Crystal & Symmetry & Case & Theory & Calculated lowest direct bandgap [eV] & experimental value \\
\hline
ordered HfS1.2Se0.8 & No. 12 & 2D sheet, 1L nanosheet & HISS & 2.188 & - \\
BaTa2O6 (barium tantalum oxide) & No. 12 & (110) face, film 14.3 angstroms in thickness & HISS+SOC & 6.523 & bulk BaTa2O6 (tetragonal, P4/mbm): band gap = 3.8 eV \\